DFT results

Within PBEsol, a (001) film of ZrMnGe (about 14 Å thick (on the ordered crystal's own axes), with Ti for the outermost Zr) is found to have a density of states N(E) averaged over approximately EF ± 0.2 eV of 0.603 states/eV per atom. Within r2SCAN+SOC, the (110) surface of Pt3Cu2 [P4/m] (17.2 Å film) is found to have an E_vac − EF of 4.9 eV.